Sc2Co2MnFeGe4 in C222 / r2SCAN meta-GGA (remark: not the ground state; doubtful: the cells may be in different spin or electronic states, so their differences needn't come from the stated change) / energy of mixing from ScCoFeGe2 and ScCoMnGe2 in the I-4m2 structure: -31.64 meV/atom